First-principles data

formula; case; theory; remark; result
amorphous SiO₂ bearing 2.1 trimethylsiloxy (OSiMe3) groups and 2.1 OH per nm²; "surface Si atom (bonded to O and 2 C, and to O of the adsorbate; 1.2 Å below the adsorbate-free surface's top heavy atom) beside reacted CF3COOH (turned into C3H4F3O2 (with CH3 from the slab, on Si)), θ = 0.69 nm⁻²"; r²SCAN ΔSCF on r²SCAN+rVV10 geometries; "its lab check passed, but had no case like this; one small patch, and a learned potential made the glass; the surface is metastable, as it has a lower form; other products may be lower"; "core-level Si 2p3/2 binding energy (from the vacuum level of the adsorbate-free surface, calibrated to one measured line) 106.39 eV; core-level Si 2p3/2 binding-energy shift (relative to the substrate's own line) -1.99 eV; initial-state part of the Si 2p3/2 shift (relative to the substrate's own line) -1.81 eV; final-state (screening) part of the Si 2p3/2 shift (relative to the substrate's own line) -0.18 eV"
wurtzite-structure CaO with 8 of its Ca atoms replaced by Be, 16 formula units per cell; P1, one SQS, σij = 0; HSE06 on r²SCAN+rVV10 geometries; "not checked against measurements; the wurtzite cell is probably only metastable; the wurtzite cell's phonons weren't tested"; computed band gap 5.4 eV
a-InGaZnO (In:Ga:Zn = 2:3:1); "Zn atom (bonded to 4 O; 4.00 Å from the defect) at interstitial H (charge -1; as H on metal; nearest metals Ga at 1.6 Å, Ga at 2.3 Å, Ga at 2.5 Å, Ga at 2.7 Å and Ga at 3.0 Å)"; HSE06 on r²SCAN geometries; "such values missed their lab check; a learned potential made the glass; usually not the lowest form at this charge"; quadrupole coupling C_Q of ⁶⁷Zn 21.1 MHz
initially clean asymmetric-dimer Ge(100)-p(2×2) with F added to a coverage of 1.6 × 10¹⁴ atoms/cm²; recoil ejection of GeF from the surface, GeF with 3 Ge-Ge bonds to the surface given 5.713 eV of translational energy straight out along the normal, its Ge starting 1.68 Å under the highest atom, single run in a 1.28 nm² cell at 0 K; r²SCAN molecular dynamics; -; "kinetic energy of the GeF along the normal (at 176.94 fs) 0.58 eV; kinetic energy of the GeF along the normal (at 225.97 fs) 0.40 eV"